First-principles data

PdHg₂Rb₂Br₈ in C2/m
functional: r2SCAN+rVV10
electric field gradient Vzz at the Br site: 45.74 10²¹ V/m²
EFG asymmetry parameter η at Br: 0.10
ν_NQR(⁷⁹Br): 170.97 MHz
⁷⁹Br quadrupolar coupling constant CQ: 341.43 MHz

PdCaBr₆ in R3̄
functional: r2SCAN+rVV10
electric field gradient Vzz at the Br site: 55.19 10²¹ V/m²
EFG asymmetry parameter η at Br: 0.25
ν_NQR(⁷⁹Br): 208.09 MHz
⁷⁹Br quadrupolar coupling constant CQ: 411.99 MHz